The vacancy–vacancy complex (Va_{Te}–Va_{Te}) in zinc-blende cadmium(II) telluride (No. 216) (charge +2, atom: Cd with 1 Cd at 2.76 Å and 2 Te at 3.01 Å, part of the defect) was studied in r2SCAN, where its net Bader charge on Cd in the ground state equals 0.25 e and its Bader charge difference Δq of Cd (defective minus pristine crystal) equals -0.35 e.